Relaxed structures from a DFT study of the gas-phase oxidative addition RhH(PF3)3 + N2H4 → RhH(NH2)2(PF3)3

They can include metastable forms and fragments. Learned potentials proposed many of the starting structures.

A free molecule (9 F, 5 H, 2 N, 3 P and 1 Rh atoms, quintet), relaxed in ωB97X-D3(BJ):
20
pbc="F F F"
Rh 0.237 0.114 0.369
F 1.729 3.04 0.783
P 0.726 2.298 -0.17
F 1.494 2.508 -1.519
F -0.307 3.473 -0.351
F 0.589 -2.81 -0.897
P 0.53 -2.343 0.607
F 1.999 -2.691 1.032
F -0.138 -3.692 1.14
F -2.748 -1.162 -0.594
P -2.053 0.107 0.009
F -2.664 1.177 -0.953
F -3.018 0.326 1.222
H 1.708 -0.378 -0.281
N -0.309 -0.26 -2.453
H -0.767 -0.179 -3.37
H 0.579 -0.743 -2.625
N 0.686 0.364 2.312
H 0.982 1.233 2.743
H 0.744 -0.384 2.995

The reactants' complex (9 F, 5 H, 2 N, 3 P and 1 Rh atoms, singlet), relaxed in ωB97X-D3(BJ):
20
pbc="F F F"
Rh 0.157 -0.352 0.277
F 1.378 1.67 -2.014
P 1.302 1.381 -0.481
F 0.837 2.804 -0.017
F 2.821 1.524 -0.161
F 1.42 -1.397 -2.526
P 0.312 -1.651 -1.443
F -0.89 -1.868 -2.45
F 0.608 -3.168 -1.195
F 0.552 -0.514 3.532
P 1.222 -0.719 2.12
F 2.571 0.022 2.434
F 1.726 -2.179 2.377
H -0.653 -1.602 0.845
N -1.781 0.845 0.363
H -2.473 0.279 0.846
H -1.615 1.677 0.917
N -2.223 1.269 -0.929
H -2.054 0.506 -1.574
H -3.218 1.474 -0.922
